r2SCAN with semicore states run on a-InGaO (In:Ga = 1:1), O atom (bonded to 2 In and 1 Ga at 1.90 to 2.05 Å), non-defective cell, melt-quench realization 7 (remark: such values missed their lab check; a learned potential made the glass) finished: quadrupole coupling C_Q of ¹⁷O = 2.02 MHz
LAK on r2SCAN geometries run on amorphous mixed oxide of indium, gallium and zinc in the atomic proportions 1:4:1, O atom (bonded to 1 In, 1 Ga and 2 Zn; 2.72 Å from the defect) at an O vacancy with one H 2.5 Å away (charge +1; as H on metal; the missing O was bonded to 3 Ga; the metals nearest to the vacant site are Ga at 1.8 Å, Ga at 2.2 Å, Ga at 2.3 Å, Zn at 2.8 Å and Ga at 3.1 Å) (remark: such values missed their lab check; a learned potential made the glass) finished: quadrupole coupling C_Q of ¹⁷O = -2.83 MHz
LAK on r2SCAN geometries run on amorphous mixed oxide of indium, gallium and zinc in the atomic proportions 2:1:3, O atom (bonded to 4 Zn; 3.45 Å from the defect) at an O vacancy (charge +2; the missing O was bonded to 2 In and 2 Zn; nearest metals In at 2.3 Å, In at 2.6 Å, Zn at 2.7 Å, Zn at 3.0 Å and Zn at 3.1 Å) (remark: such values missed their lab check; a learned potential made the glass) finished: quadrupole coupling C_Q of ¹⁷O = 2.34 MHz
LAK on r2SCAN geometries run on amorphous In-Ga-Zn oxide (In:Ga:Zn = 5:1:6), O atom (bonded to 4 Zn at 1.96 to 2.04 Å), defect-free, quenched sample 6 (remark: such values missed their lab check; a learned potential made the glass) finished: quadrupole coupling C_Q of ¹⁷O = -2.33 MHz